| crystal | space group | system | method | remark | result |
|---|---|---|---|---|---|
| bare TiO2(110) in the rutile structure | - | ordered monolayer of the phosphonic acid C12H24F3O3P (R-PO(OH)2 → RPO3H* + H*, R = 12,12,12-trifluorododecyl, H* on a surface anion), coverage 3.92 molecules nm⁻², 3 per surface cell | rev-vdW-DF2 | this kind of calculation missed its lab check; sensitive to the slab's thickness; such changes were mostly too negative; not every molecule is bonded to the surface; protons moved, so the layer isn't quite the equation's product | Φ_coated − Φ_uncoated (step in E_vac at zero band bending) -0.25 eV |
| rhombohedral BaTiO3 | R3m, rhombohedral | P dopant on a Ti site (PTi), at the chemical-potential limit giving the lowest formation energy, Δμ(P) = -0.31 eV, Δμ(Ti) = -2.33 eV (elemental references) | r2SCAN with HSE06 band edges | not checked against measurements | defect formation energy ΔH_D,q (q = +1, E_F = E_V) -1.02 eV; ΔH_f (E_F = E_VBM + E_g/2) 0.96 eV |
| monoclinic HfO2(001) on amorphous SiO2 | - | O atom (bonded to 4 Hf at 2.17 to 2.24 Å; 3.1 Å from the defect's centre; 2.6 Å into the monoclinic HfO2 from the interface) at an O vacancy (charge -1; spin moment 1 μB; 0.8 Å into the monoclinic HfO2 from the interface) in a stack | HSE06 hybrid DFT | one small model of the interface | IAO partial charge on O in the ground state -0.81 e |
| non-crystalline In-Zn oxide of metal composition In:Zn = 5:1 | - | O atom (neighbours In at 2.09 Å (which has 6 O), In at 2.09 Å (6 O), In at 2.13 Å (6 O)), defect-free, melt-quenched sample 1, broadened by 1 eV, energy scale aligned to the experimental peak of ZnO | r2SCAN with a full core hole | such values missed their lab check; a learned potential made the glass | O K-edge absorption onset at a cross section of 0.25 Mb 531.25 eV; E_centroid (O K-edge XAS, 528–548 eV) 537.99 eV; O K-edge XANES peak energy (peak 1 of 2) 533.1 eV; O K-edge photoabsorption peak location (no. 2 of 2) 537.5 eV |
| rock-salt MgO | - | Hf dopant on a Mg site (HfMg), overall spin moment 1 μB when the defect charge is +1, 2 μB when it is 0 | r2SCAN + one-dimensional multiphonon theory with HSE06 coupling | a real capture probably passes through an excited state; from an extrapolated curve; other routes probably dominate; such values missed their lab check badly, and real capture can be far faster | direct NMP electron capture cross section, 300 K, charge state +1 1.3e-20 cm² |
| rhombohedral LaAlO3 | R-3c | As migration by the interstitial mechanism, path: the lowest for long-range travel, charge +3 | DFT (PBEsol) | an unconfirmed saddle; not checked against measurements | diffusion energy barrier 1.10 eV |
| corundum (Al2O3) | - | defect pair of a C dopant on an O site and Cu at an interstitial site (C_O–Cu_i), charge 0, spin 1/2, about C1 symmetry, nucleus: Cu with 1 C at 1.91 Å, 5 O at 2.04 to 2.10 Å and 2 Al at 2.21 to 2.23 Å, part of the defect and with the most spin | HSE06 hybrid DFT | not checked against measurements | C_Q(⁶³Cu) -40.1 MHz; electric field gradient asymmetry parameter 0.09 |
| clean c-TaN(100) with a distorted structure | - | W atom (bonded to 6 C) of intact adsorbed W(CO)6, 0.65 nm⁻² coverage | r2SCAN ΔSCF on r2SCAN+rVV10 geometries | its lab check passed, but had no case like this; the thin slab distorts; the surface is metastable, as it has a lower form; a lower magnetic state wasn't used; the slab is probably too thin, so it may be 0.4 eV off; its calibration, in a metal, may not carry over; less sure for a transition metal in a compound | W 4f7/2 core-level binding energy relative to E_F (calibrated against one experimental peak) 31.51 eV |